Calculated properties

Within r2SCAN meta-GGA, Gd3AlO (Pm-3m, no. 221) is found to have a maximum on-site magnetic moment of 7.02 μ_B, a saturation magnetisation μ_0M_s of 0.00 T, a magnitude of the spin polarisation P at the Fermi energy of 0.00 % and a ferromagnetic stabilization energy relative to the lowest competing magnetic order of -17 meV per magnetic atom. Within r²SCAN+U, Li5Bi2Fe3O10 (P1) is found to have a formation enthalpy of -1.65 eV per atom. Cu2MnGeS4 (Pmn2_1, no. 31) was studied in r2SCAN meta-GGA (remark: without scattering by spins), where its r2SCAN phonon thermal conductivity in the a direction at 300 K from Boltzmann transport theory equals 5.86 W/(m K), its lattice contribution to the thermal conductivity along b at 300 K (Boltzmann transport, r2SCAN meta-GGA) equals 5.13 W/(m K), its c-axis lattice thermal conductivity at 300 K from the Boltzmann transport equation with r2SCAN equals 6.12 W/(m K), its directionally averaged lattice thermal conductivity κ_l at 300 K for a monoisotopic composition (Peierls–Boltzmann equation, r2SCAN) equals 5.74 W/(m K) and its κ_L along the highest-κ direction at 300 K (r2SCAN, BTE) equals 6.12 W/(m K). BaLa2ZnO5 (I4/mcm, no. 140) was studied in r2SCAN meta-GGA, where its modulus of rigidity equals 59 GPa and its elastic modulus (E) equals 152 GPa. TiMoN2 (P6_3/mmc, no. 194) was studied in r2SCAN meta-GGA, where its modulus of rigidity equals 199 GPa and its elastic modulus (E) equals 497 GPa. Within HSE06+D3, Cd4ZnSe5 (R3m, no. 160) is found to have a calculated min. direct gap of 1.63 eV, a calculated band gap with SOC of 1.49 eV, a ρ of 5.68 g/cm^3 and an energy above the convex hull of competing phases of 16 meV per atom. The (211) surface plane of TiMo7 (P4/mmm, no. 123) was studied in r2SCAN meta-GGA, where its work function Φ equals 3.77 eV. Nd4Cu2O7 (C2/m, no. 12) was studied in r²SCAN+U, where its κ_L along a at 300 K (BTE, r2SCAN+U) equals 1.65 W/(m K), its lattice thermal conductivity along the b axis at 300 K (BTE, r2SCAN+U) equals 3.32 W/(m K), its phonon thermal conductivity in the c direction at 300 K from the BTE with r2SCAN+U force constants equals 2.87 W/(m K), its largest eigenvalue of κ_lat (r2SCAN+U, phonon BTE, T = 300 K) equals 3.32 W/(m K), its phonon mean free path at 50% cumulative lattice thermal conductivity at 300 K (BTE, r2SCAN+U) equals 3.5 nm and its directionally averaged isotopically pure lattice thermal conductivity κ_lat at 300 K from the Boltzmann transport equation with r²SCAN+U equals 2.55 W/(m K).